We ran r2SCAN+rVV10 with HSE06 band edges on the monoclinic Ag$_2$SiS$_3$(001)/cubic SiC$_2$N$_4$(100) heterojunction and found that its hole barrier from the film into the substrate is 3.03 eV and its electron barrier from the substrate into the film is -0.0255 eV. We ran r2SCAN+rVV10 with HSE06 band edges on R-3m RbLuS2(10-11) on I-42d CuGaS2(110) and found that its hole barrier from the film into the substrate is -0.566 eV and its electron barrier from the substrate into the film is 0.483 eV. When the rhombohedral GST124(0001)/chalcopyrite-type CuPN$_2$(100) heterojunction is calculated with r2SCAN+rVV10 with HSE06 band edges, the hole barrier from the film into the substrate is 1.12 eV and the electron barrier from the substrate into the film is -1.94 eV. We ran r2SCAN+rVV10 with HSE06 band edges on the orthorhombic tetraindium triselenide (010)/cubic indium phosphide (110) heterojunction and found that its hole barrier from the film into the substrate is 0.513 eV and its electron barrier from the substrate into the film is -0.245 eV. We ran r2SCAN+rVV10 on cubic niobium nitride (100) on top of monoclinic magnesium metavanadate (201) and found that its smallest cross-interface atomic separation is 1.90 Å and its interfacial dipole is -2.84 eV. We ran r2SCAN+rVV10 on cubic magnesium ditelluride (110) on top of monoclinic arsenic telluride (001) and found that its W$_{sep}$ is 0.354 J/m^2, its smallest cross-interface atomic separation is 2.83 Å and its interfacial dipole is 0.359 eV. We ran r2SCAN+rVV10 on the potassium bromide (001) (rock salt structure)/titanium nitride (001) interface (remark: this method failed a lab check: a work of adhesion's change between two substrates) and found that its W$_{sep}$ is 0.350 J/m^2, its work of adhesion W$_{ad}$ (at most 2γ_metal) is 0.345 J/m^2 and its contact angle is 144 °. We ran r2SCAN+rVV10 with HSE06 band edges on the thortveitite-type lutetium pyrosilicate (010)/cubic silicon(111) heterojunction, lattice match 2 and found that its hole barrier from the film into the substrate is -3.15 eV and its electron barrier from the substrate into the film is 2.46 eV. When PdSe2 on MoTeS is calculated with r2SCAN+rVV10, the interfacial binding energy (E$_b$) is 16.3 meV Å⁻², the interface spacing is 3.21 Å and the interfacial dipole is -0.101 eV. We ran r2SCAN+rVV10 on rhombohedral antimony telluride (0001) on top of rhombohedral uranyl fluoride (0001) and found that its W$_{sep}$ is 0.298 J/m^2, its smallest cross-interface atomic separation is 3.46 Å and its interfacial dipole is -1.75 eV. When orthorhombic niobium monoboride (010) on top of orthorhombic Nb$_2$B$_3$(010) is calculated with r2SCAN+rVV10, the W$_{sep}$ is 7.11 J/m^2, the smallest cross-interface atomic separation is 2.56 Å and the contact potential V$_c$ is -0.0191 eV. We ran r2SCAN+rVV10 with HSE06 band edges on the orthorhombic sodium pentasulfide (011)/monoclinic indium niobate (110) heterojunction and found that its hole barrier from the film into the substrate is 1.93 eV and its electron barrier from the substrate into the film is -0.161 eV.